bilayer of BiTeBr (Br-Bi-Te from the bottom) on BiTeBr (Te-Bi-Br from the bottom) in AbC AcB stacking, stacking notation starts at the bottom, capitals mark anions; HSE06 on r2SCAN+rVV10 geometries (remark: not checked against measurements); mean electrostatic potential at the upper layer's atoms minus the lower's: -16.8 mV